Simulation summary

| Formula | Symmetry | Case | Method | Remark | Result |
|---|---|---|---|---|---|
| CHCCHCHC adsorbed on Co(0001) | - | - | optB88-vdW//rev-vdW-DF2 | the same calculation in rev-vdW-DF2 missed its lab check | formation energy referenced to gas-phase CH$_4$ and H$_2$ 5.34 eV |
| amorphous SiO2 with 4.1 OH per nm² | - | reaction C2H2N3* + H* → triazole at a full inhibitor layer of 1,2,4-triazole (bound by triazole + OH* → C2H2N3* + H2O; 3.4 per nm²), 1.45 nm² cell | r2SCAN+rVV10 | this method missed its lab check on layers' densities and losses; a lower path may exist; one patch of a glass that a learned potential made; the products lie above the transition state; the slab has a lower form | activation barrier 1.00 eV |
| bulk SiGe (F-43m) in which 0.926% of the silicon sites are occupied by carbon (impurity density 2.2×10²⁰ cm⁻³) | - | chemically ordered alloy, periodic neutral impurities, r2SCAN lattice of the undoped host, spin-orbit coupling neglected | r²SCAN | the same calculation in HSE06 missed its lab check | calculated doping-induced band gap change between the host-like band edges 0.004 eV |
| beta-silicon nitride | - | P substitutional on Si complexed with a missing N atom, +1 charge state, spin-1/2, at the N site with 3 Si neighbors at an average distance of 1.74 Å, near-C1 symmetry | DD-PBE0 on HSE06 geometries | this charge is never the stable one | net spin magnetization summed over all N sites 0.33 electrons; net spin magnetization summed over all P sites 0.29 electrons; net spin magnetization summed over all Si sites 0.38 electrons |
| T-phase (P42/nmc) Hf$_{0.5}$Zr$_{0.5}$O$_2$ (112) film with 3 layers of metal ions and vacuum on both sides | - | indexing cell: 3.6 × 3.6 × 5.2 Å, ordering: alternate Hf/Zr planes, surfaces: bare, symmetry: constrained | r2SCAN+rVV10 | not checked against measurements; keeps its phase only while its symmetry is held | mean QTAIM charge of the cations in cation plane 1 from the surface (top and bottom averaged) 2.59 e; mean QTAIM charge of the cations in cation plane 2 from the surface (top and bottom averaged) 2.61 e |
| clean (110) surface of molybdenum | - | reaction MoO2Cl2 → MoO2Cl* + Cl* at a full inhibitor layer of 3-hexyne (bound by hexyne → C6H9* + ½ H2; 3.3 per nm²), 1.54 nm² periodic slab model | optB88-vdW//r2SCAN+rVV10 | not checked against measurements; the top may be a constrained point on the way into the layer | TS energy relative to separated reactants -0.10 eV |
| gas-phase dissociative ionization e⁻ + Si(OH)2(OMe)2 → Si(OH)(OMe)2⁺ + OH + 2 e⁻ | - | - | PBE0-D3(BJ)//ωB97X-D3(BJ) | not checked against measurements | thermochemical threshold E$_{th}$(0 K) 12.00 eV |
| Co at the Σ19 (331)[1-10] symmetric tilt grain boundary in fcc Cu | - | one solute atom per 1.11 nm² | r²SCAN | only its sign was checked against measurements | Rice-Wang ΔW$_{sep}$ per solute, most favorable free-surface site on either side of the fracture (< 0 embrittling) -0.01 eV; solute-induced change in work of separation, with the solute at its most stable site on either fracture surface 0.00 J/m^2 |
| HfN (hafnium nitride) | Fm-3m, #225 | diffusion of interstitial O, highest saddle point for 3D diffusion, O coordinated by 4 Hf and 2 N, host N displaced from lattice sites | r²SCAN | - | closest O-Hf contact 1.93 Å; closest O-N contact 2.07 Å; O–vacancy distance (vacancy on the nearest ideal N site) 1.12 Å; oxygen hopping distance 2.26 Å |
| gas-phase dissociative ionization e⁻ + SiCpMe → SiMe⁺ + Cp + 2 e⁻ | - | - | B2GP-PLYP-D3(BJ)//ωB97X-D3(BJ) | not checked against measurements | thermochemical threshold E$_{th}$(0 K) 10.01 eV |
| the reaction Ni(PF3)4(g) + SiH4(g) → NiSi(s) + 4 PF3(g) + 2 H2(g) | - | - | CCSD(T) with measured sublimation enthalpies and rev-vdW-DF2's formation energy of the solid | - | ΔH$_{rxn}$(298 K) 0.56 eV |
| gas-phase dissociation BH(OMe)2 → B(OMe)2 + H | - | - | CCSD(T)//ωB97X-D3(BJ) | not checked against measurements | BDE(0 K) 4.57 eV |
| RuH$_2$⁻ formation by electron attachment to gas-phase Ru(O)H$_2$ with loss of a neutral oxygen atom | - | - | r2SCAN-D4//ωB97X-D3(BJ) | not checked against measurements | thermochemical threshold E$_{th}$(0 K) 4.65 eV |
| unimolecular decomposition SeO$_2$F$_2$⁻ → F + SeO$_2$F⁻ in vacuum | - | - | ωB97M-V//ωB97X-D3(BJ) | not checked against measurements | energy change on dissociation at 0 K 1.85 eV |
| isolated neutral Pd–Pb atom pair | - | pair energy minus the sum of the isolated-atom energies, lowest state found | scalar-relativistic r2SCAN | not checked against measurements; lacks spin-orbit coupling, which matters here | pair potential V(r) at r = 2 Å 0.391 eV; pair potential V(r) at r = 2.2 Å -1.929 eV; pair potential V(r) at r = 2.4 Å -2.537 eV |
| Mo vacancy on Al/Mo-terminated A15 Mo3Al(211) | - | without reconstruction, thermodynamically most stable termination | GGA-PBEsol | the same calculation in r2SCAN missed its lab check on pure metals' adatoms; a lower path may exist; this ideal face wouldn't be stable in equilibrium | activation energy for migration along [01-1] 3.41 eV; activation energy for diffusion along [01-1] (formation + migration), stoichiometric crystal at 300 °C 3.72 eV |
| WF$_6$ adsorbed on monolayer WS$_2$ (freestanding) | - | non-dissociative adsorption, θ = 0.72 nm⁻² | r2SCAN+rVV10 | not checked against measurements | adsorption energy, negative when adsorption is favourable -0.29 eV |
| amorphous Si$_{46}$N$_{32}$C$_{26}$H$_{28}$ (SiCN:H, [H] = 21 at.%) | - | reaction Si-N + HF → Si-F + H-N of one molecule with one Si-N bond, at one 1.79 Å bond picked as typical, with the attacked Si bonded to 3 N and 1 C, and the leaving N to 3 Si at angles of 116° and 120° to the bond, in the product | r2SCAN+rVV10 | the glass is a bond-switching model; the attacked bond doesn't fully break | Si(attacked)–N(leaving) distance 2.04 Å; interatomic distance from the attacked Si center to the F of the reacting molecule 1.70 Å; distance between the F of the molecule and the transferred H 3.29 Å; N(leaving)–H(transferred) distance 1.06 Å |
| the transition state of the gas-phase abstraction IrH(CO)4 + H → Ir(CO)4 + H2 | - | doublet path | ωB97X-D3(BJ) | - | breaking iridium–hydrogen bond distance 1.64 Å; Mayer bond order (MBO) of the Ir–H bond being broken 0.69; H–H bond-forming distance 1.57 Å; forming H···H Mayer bond order 0.04 |
| rock-salt YS | Fm-3m | - | r2SCAN + SOC + Boltzmann transport | the same calculation in r2SCAN missed its lab check; the mean free path is too short for Boltzmann transport to be reliable | phonon-limited electrical resistivity at 295 K 23.7 μΩ cm; phonon-limited electrical resistivity at 373 K 30.3 μΩ cm; phonon-limited electrical resistivity at 673 K 54.6 μΩ cm |
| transition state on the gas-phase abstraction pathway from ReF$_6$ + H to ReF$_5$ + HF | - | on the triplet surface | ωB97X-D3(BJ) | - | breaking rhenium–fluorine bond distance 1.88 Å; Mayer bond order (MBO) of the Re–F bond being broken 0.89; d(H–F) of the forming bond 1.66 Å; MBO of the forming H–F bond 0.09 |
| clean (0001) surface of ruthenium | - | reaction HfI4 → HfI3* + I* at a full inhibitor layer of acetylacetone (enol) (bound by Hacac → C5H7O2* + ½ H2; 2.5 per nm²), less one molecule per cell,, supercell area 1.57 nm², p$_{gas}$ = 10 Pa | transition-state theory on rev-vdW-DF2//r2SCAN+rVV10 | not checked against measurements; from a constrained structure, not a true saddle; the inhibitors move aside, over an unknown barrier; with estimated vibrations | common logarithm of the rate coefficient for the reverse process (per second) at 250 °C 12.2; log10 of the reaction probability per surface collision at 250 °C 0.0 |
| rutile TiO2 | P42/mnm | W on Ti's site | r2SCAN with HSE06 band edges | a further charge may be stable | highest thermodynamically stable charge state 2 e; lower limit of the stable charge states 0.00 e |
| dissociative ionization of gaseous FeF by electron impact to give Fe + F⁺ + 2 e⁻ | - | - | PBE0-D3(BJ)//ωB97X-D3(BJ) | not checked against measurements; a ground state's spin is unsure | thermochemical threshold E$_{th}$(0 K) 22.19 eV |
| amorphous InGaO_x (In/Ga = 1/2) | - | O atom (bonded to 2 In and 2 Ga; 2.32 Å from the defect) at an O vacancy (charge 0; the missing O was bonded to 1 In and 2 Ga; nearest metals Ga at 1.4 Å, Ga at 2.0 Å, In at 2.1 Å, Ga at 3.4 Å and Ga at 3.4 Å) | HSE06 on r2SCAN geometries | such values missed their lab check; a learned potential made the glass | ¹⁷O quadrupolar coupling constant C_Q -4.34 MHz |
| isolated neutral He–Cd atom pair | - | pair energy minus the sum of the isolated-atom energies, lowest state found | scalar-relativistic Hartree-Fock | not checked against measurements | pair potential V(r) at r = 0.7 Å 79.43 eV; pair potential V(r) at r = 0.8 Å 51.70 eV; pair potential V(r) at r = 0.9 Å 34.30 eV; pair potential V(r) at r = 1 Å 22.82 eV; pair potential V(r) at r = 1.1 Å 15.33 eV; pair potential V(r) at r = 1.2 Å 10.46 eV |
| Cu2O(100) with 5.6 bridging OH per nm² (a model of copper's native oxide) | - | bis(2,4-dimethylpentadienyl)ruthenium adsorbed, 1.43 nm² cell | r2SCAN+rVV10 | - | shift in the slab cell's dipole moment caused by adsorption (positive end towards vacuum counted as positive) 0.65 e Å; ZPE correction to E$_{ads}$ 0.03 eV; entropy of adsorption in the harmonic approximation at 250 °C and 1 bar -190 J/(mol K) |
| wurtzite AlN with 33.3% In on the cation sublattice | - | (0001) film, equibiaxial strain +1%, one SQS realization (Al$_{32}$In$_{16}$N$_{48}$), single polarization domain | LDA | not checked against measurements | e$_{33}$ 1.53 C/m²; e$_{31}$ -0.57 C/m²; e$_{15}$ -0.36 C/m²; effective thin-film piezoelectric coefficient e$_{31}$,f -1.09 C/m² |
| 2H-molybdenum diselenide | P6$_3$/mmc, #194 | Si interstitial | r2SCAN+rVV10 | - | Bader charge of the Si atom in charge state +2 1.12 e; Bader charge of the Si atom in charge state 0 1.66 e; Bader charge of the Si atom in charge state -2 1.00 e |
| an isolated pair of neutral Na and Cl atoms | - | lowest electronic state found, the interaction energy over the bare nuclei's repulsion | scalar-relativistic r2SCAN | not checked against measurements | Coulomb screening factor for atoms 1.5 Å apart 0.00300; Coulomb screening factor for atoms 1.6 Å apart 0.00129; Coulomb screening factor for atoms 1.8 Å apart -0.00113; Coulomb screening factor for atoms 2 Å apart -0.00254 |
| amorphous Si$_{36}$N$_{22}$C$_{28}$H$_{54}$ (SiCN:H, [H] = 39 at.%) | - | one CO molecule, at the limiting aperture of a single model cell, centered 1.87 Å from the closest atom of the undeformed glass, with a nearest contact of 2.17 Å from diffusant C to network H | r2SCAN on r2SCAN+rVV10 geometries | not checked against measurements; the glass is a bond-switching model; for the intact gas, which may also react with the glass; the gas only turns or shifts at the saddle | permeation barrier (highest point on the lowest-barrier path through the glass, relative to the free gas) 0.63 eV; E$_a$ for diffusion (highest transition state on the easiest route through the glass vs. the most stable site) 0.56 eV |
| gas-phase dissociation AlH3(CO)⁺ (in loosely held pieces) → AlH3 + CO⁺ | - | - | ωB97M-V//ωB97X-D3(BJ) | not checked against measurements | energy change on dissociation at 0 K 5.63 eV |